Simulation summary

compound  space group  case  method  remark  result
TiW2NbO8(010) surface  No. 44  6.9-Å-thick slab  DFT (PBEsol)  -  average DOS within approximately ±0.2 eV of the Fermi level 0.542 states/eV per atom
NaLi2AgI4  I-42m  (100) surface, 6.6 Å film  DFT-LDA  -  ionization energy 5.69 eV
ZnIn5Ga4  No. 12  -  r2SCAN meta-GGA  -  minimum nearest-neighbour distance 2.644 Å
RuPt2NiAl4  No. 139  Ag incorporated on the Ni sublattice, 1 in every 4 substituted  MACE-MPA-0 (machine-learned potential)  -  substitution energy 1.17 eV
SnHgSe2  No. 160  -  rev-vdW-DF2  -  theoretical minimum direct energy gap 0.408 eV
Ni2In3Sn  No. 224  -  DFT (PBEsol)  -  ΔE_f -0.19 eV/atom
NiNbO4  C2/m  (100) surface, 11.4 Å film  optPBE-vdW  doubtful: it includes the strain energy of another functional's geometry  specific surface energy 1.52 J/m²
YSc5C2  No. 12  -  r2SCAN-L  -  theoretical band gap E_g 0.00 eV
MoPt4  I4/mmm  -  MACE-MPA-0 (machine-learned potential)  -  isotropic shear modulus μ (Hill approximation) 75.54 GPa; E_VRH 206.1 GPa; second-order elastic constant C11 378.9 GPa; second-order elastic constant C12 176.1 GPa; second-order elastic constant C13 209.1 GPa; second-order elastic constant C33 335.8 GPa
ZrRu3C  No. 166  -  PBEsol+DMFT  -  maximum PM-phase persistent d-shell moment 0.079 μ_B; maximum short-time (τ = 0) d-shell moment 1.527 μ_B; quasiparticle mass renormalisation 1.176
Hf2Nb2Ta3TiC8  No. 1  -  HSE06 hybrid DFT  doubtful: it includes the strain energy of another functional's geometry  ΔE_f -0.87 eV/atom
Ta2WCu(110) surface  No. 123  11.5-Å-thick slab  DFT (PBEsol)  -  specific surface energy 2.68 J/m²
La2RuPt3As4  No. 115  neutral vacant As site (site 3 of 3), 30-atom supercell, elemental reference states  DFT (PBEsol)  -  defect formation energy 3.46 eV
Y6Bi5Te  No. 12  -  HISS  -  average DOS within approximately ±0.4 eV of the Fermi level 0.178 states/eV per atom
ε-FeSi-type NiSi  -  Ru incorporated on the Si sublattice, 1 in every 16 substituted  mBEEF  doubtful: it includes the strain energy of another functional's geometry  substitution energy -1.20 eV
V4O9N  P1  middle pair  rVV10  doubtful: the reference from which the result counts may be unsound  pairwise interaction energy ΔE_int (positive = repulsive) -3.210 eV